First-principles data

crystal & symmetry & case & method & remark & result \\
\hline
Ba2AuBi & Fm-3m, #225 & using the Ba2AuSb cell parameters & evGW0@r²SCAN & - & calculated minimum vertical band gap 1.282 eV \\
Na2TlBiIBr5 & P1, #1 & - & PBEsol+D3(BJ) & doubtful: it includes the strain energy of another functional's geometry & ΔE_mix vs. R3 Na2TlBiI6 and R3 Na2TlBiBr6 4.547 meV per atom \\
Be2Zn3S2Se3 & R3m, #160 & - & hybrid DFT (HSE06) & - & heat of formation -0.90 eV/atom \\
TiNbGe4 & F222, #22 & - & HISS & - & calculated Eg 0.00 eV \\
BaCa2Br6 & P-31m & - & PET-MAD-S 1.6 (machine-learned potential) & - & heat of formation -2.49 eV/atom \\
FePd2Pt & P4/mmm, #123 & - & DFT (r2SCAN) & - & magnetic moment per atom 1.15 Bohr magnetons per atom \\
Li4CuBr5 & R3m, #160 & - & r²SCAN+D4 & - & heat of formation -1.59 eV/atom \\
CrC & Fm-3m & -0.8% biaxial strain in the (110) plane & DFT (LDA) & doubtful & cell volume per atom 7.9 Å³ per atom \\
InAl3As4 & Pm, #6 & - & PET-OMAD-S (machine-learned potential) & - & cell volume per atom 24.1 Å³ per atom \\
TaNiCo4 & F-43m, #216 & - & DFT (r2SCAN) & - & heat of formation -0.05 eV/atom \\
NaAlH4 & Cmcm, #63 & - & r²SCAN+D3(BJ)-ATM & - & low-frequency dielectric constant 6.1 \\
InCrO2 & R-3m, #166 & - & DFT (r2SCAN) & - & unit cell dimension a 3.001 angstrom; lattice constant c 19.51 angstrom; D_calc 6.510 g/cc; average distance from each atom to its closest neighbor 2.063 angstrom; mean interatomic distance between chromium and its 6 nearest neighbouring atoms 2.000 angstrom \\